Computed values

Crystal	Symmetry	System	Theory	Remark	Result	measured
3C-SiC	F-43m	-0.75% uniaxial strain along [110]	WC	-	directionally averaged hole effective mass (harmonic mean) 0.486 mₑ	unstrained SiC (3C, F-43m): hole mass = 0.45 m_e
cubic TaWCo6	Fm-3m, #225	-	PBEsol	-	mean atomic volume 11.3 Å3/atom	-
hexagonal Be2Cr	P63/mmc, #194	-2.4% biaxial strain in the (10-10) plane	RPBE	doubtful	N(E) within ~0.4 eV of E_F 0.369 states/eV per atom	-
tetragonal Cs2RbCoF5	P4/mbm, #127	-	PBE+U	-	a-axis lattice constant 7.904 Å; c 6.765 Å	-
cubic ordered Cs0.5Li0.5TaO3	Fm-3m, #225	-	PBE	doubtful: it includes the strain energy of another functional's geometry	ΔE_f -2.44 eV atom⁻¹	-
monoclinic PdNi3Ge4	Pm, #6	at 4.5 GPa	PBE	-	N(E) within ~0.2 eV of E_F 0.326 states/eV per atom	-
monoclinic ordered Ge0.3125Si0.6875	Pm, #6	-	GFN1-xTB (tight binding)	-	mean atomic volume 22.7 Å3/atom	-
monoclinic HfTa2Mo2C5	C2/m, #12	-	PBE	-	a-axis lattice constant 10.55 Å; unit-cell parameter b 3.141 Å; c 7.739 Å; ρ_calc 11.79 g/cm³; mean nearest-neighbour distance 2.178 Å; interaxial angle β in the conventional cell 119.6 °	-